theta-aluminum oxide, V_O–Mg_Al, charge 0, spin 1/2, on the O site with 3 Al at a mean 1.83 Å and the Al site with 6 O at a mean 1.93 Å, about C1 symmetry, nucleus: Al with 5 O at 1.85 to 1.91 Å, 3.45 Å from the atom with the most spin by DFT-HSE06 (remark: this charge is never the stable one; the isotropic part lacks core polarization) → ²⁷Al isotropic hyperfine coupling constant 42.4 MHz, ²⁷Al anisotropic hyperfine constant b (A∥ = a + 2b) 5.81 MHz
AlN (aluminum nitride), H_i–Ge_Al, charge +1, spin 1/2, about Cs symmetry, nucleus: Al with 4 N at 1.87 to 1.92 Å, 4.04 Å from the atom with the most spin, mean of 2 alike by PBEsol on HSE06 geometries (remark: this charge is never the stable one; the isotropic part lacks core polarization) → ²⁷Al isotropic hyperfine coupling constant 19.4 MHz, ²⁷Al anisotropic hyperfine constant b (A∥ = a + 2b) 1.99 MHz
HfZrO4 (HZO) [Pc], H_i–Al_Zr, polar orthorhombic phase, Hf and Zr in alternate (001) planes, charge -1, spin 1/2, about C1 symmetry, nucleus: Al with 6 O at 1.88 to 2.04 Å, part of the defect, 3.91 Å from the atom with the most spin by PBEsol on HSE06 geometries (remark: this charge is never the stable one; the isotropic part lacks core polarization) → ²⁷Al isotropic hyperfine coupling constant 0.46 MHz, ²⁷Al anisotropic hyperfine constant b (A∥ = a + 2b) 0.28 MHz
alpha-quartz germania [P3_121], Y_Ge–Al_Ge, charge -1, spin 1/2, about C1 symmetry, nucleus: Al with 4 O at 1.72 to 1.81 Å, part of the defect, 1.81 Å from the atom with the most spin by PBEsol on HSE06 geometries (remark: the isotropic part lacks core polarization) → ²⁷Al isotropic hyperfine coupling constant -28.8 MHz, ²⁷Al anisotropic hyperfine constant b (A∥ = a + 2b) 0.86 MHz
monoclinic ZrO2 [P21/c], Al on Zr's site next to Ta on Zr's site, charge +1, spin 1/2, about C1 symmetry, nucleus: Al with 6 O at 1.85 to 2.07 Å, part of the defect, 2.07 Å from the atom with the most spin by DD-PBE0 on HSE06 geometries (remark: a lower, rearranged state exists; the isotropic part lacks core polarization) → ²⁷Al isotropic hyperfine coupling constant -16.7 MHz, ²⁷Al anisotropic hyperfine constant b (A∥ = a + 2b) 0.87 MHz